DFT results

[DFT (r2SCAN)] LiCeOTe (P4/nmm): computed band gap Eg = 0.81 eV
[DFT (r2SCAN)] CaHfPd6 (P4/mmm): computed band gap Eg = 0.00 eV
[hybrid DFT (HSE06)] NaCeBe2H8 (R-3, No. 148): computed band gap Eg = 3.42 eV
[DFT (r2SCAN)] Y4FeAl (C2/m, No. 12): computed band gap Eg = 0.00 eV
[hybrid DFT (HSE06)] Ca2ZnSb2 (Ibam, No. 72): computed band gap Eg = 0.06 eV
[hybrid DFT (HSE06)] Ag3Cl2F (Cmc2_1, No. 36): computed band gap Eg = 2.02 eV
[DFT (r2SCAN)] MgPd8Al2 (Immm, No. 71): computed band gap Eg = 0.00 eV
[hybrid DFT (HSE06)] ThAu2P2 (P-3m1, No. 164): computed band gap Eg = 0.46 eV
[hybrid DFT (HSE06)] NaIn2AlF6 (Fm-3m, No. 225): computed band gap Eg = 4.13 eV
[hybrid DFT (HSE06)] ordered Cs0.5Rb0.5FeCl4 (C2/m, No. 12): computed band gap Eg = 3.65 eV
[DFT (r2SCAN)] ScPdSn (P-62c, No. 190): computed band gap Eg = 0.00 eV
[r2SCAN+rVV10] ordered RbI0.6Br0.4 (C2/m, No. 12): computed band gap Eg = 4.34 eV
[hybrid DFT (HSE06)] AgScSe2 (P-3m1, No. 164): computed band gap Eg = 1.52 eV
[hybrid DFT (HSE06)] SrFeF4 (I4/mcm, No. 140): computed band gap Eg = 4.38 eV
[hybrid DFT (HSE06)] CrVS4 (P-6m2): computed band gap Eg = 0.51 eV
[DFT (r2SCAN)] CaZrAs (I4/mmm, No. 139): computed band gap Eg = 0.00 eV
[DFT (r2SCAN)] Ti3Ta3N (Fd-3m, No. 227): computed band gap Eg = 0.00 eV
[hybrid DFT (HSE06)] C6H15BrN3NaO3 (P31c, No. 159): computed band gap Eg = 5.84 eV
[hybrid DFT (HSE06)] K2LaReO6 (Fm-3m, No. 225): computed band gap Eg = 2.90 eV
[hybrid DFT (HSE06)] CaWN3 (C2/m): computed band gap Eg = 2.36 eV
[hybrid DFT (HSE06)] Ta2O5 (Cm): computed band gap Eg = 4.67 eV; vs experiment: Ta2O5 (phase not stated): band gap = 3.9 eV
[hybrid DFT (HSE06)] Na2ZrSeS2 (C2/m, No. 12): computed band gap Eg = 2.53 eV
[GW (G0W0@r2SCAN)] AgAlSe2 (silver aluminium diselenide) (P4_2/m, No. 84): computed band gap Eg = 3.87 eV; vs experiment: AgAlSe2 (chalcopyrite, I-42d): band gap = 2.55 eV
[hybrid DFT (HSE06)] Ba2V2OSe2F2 (I4/mmm, No. 139): computed band gap Eg = 1.83 eV
[hybrid DFT (HSE06)] NaAg2SbCl8 (P-1): computed band gap Eg = 1.49 eV
[DFT (r2SCAN)] FeIr5Al6 (Cmmm, No. 65): computed band gap Eg = 0.00 eV
[hybrid DFT (HSE06)] CaBiIrO6 (P-31c, No. 163): computed band gap Eg = 0.15 eV
[hybrid DFT (HSE06)] MgRu4Si3 (P4/mmm, No. 123): computed band gap Eg = 0.00 eV
[DFT (r2SCAN)] Zr5Co2Au (I4/mcm, No. 140): computed band gap Eg = 0.00 eV
[DFT (r2SCAN)] La2Pd3Au (Fmmm, No. 69): computed band gap Eg = 0.00 eV
[hybrid DFT (HSE06)] Co2PdPt2 (C2/m, No. 12): computed band gap Eg = 0.00 eV
[hybrid DFT (HSE06)] RbAuH2F8 (C2/m, No. 12): computed band gap Eg = 4.34 eV